DFT results

| Formula | System | Theory | In-Cl distance (breaking bond) [Å] | Mayer bond order (MBO) of the In–Cl bond being broken | Scissile Si–Si bond length [Å] | Breaking Si···Si Mayer bond order | Length of the forming In–Si bond [Å] | Mayer bond order (MBO) of the In–Si bond being formed |
|---|---|---|---|---|---|---|---|---|
| the transition state of the gas-phase silylation InCl3 + Si2Cl6 → In(SiCl3)Cl2 + SiCl4 | singlet path | ωB97X-D3(BJ) | 2.57 | 0.39 | 2.65 | 0.56 | 2.85 | 0.27 |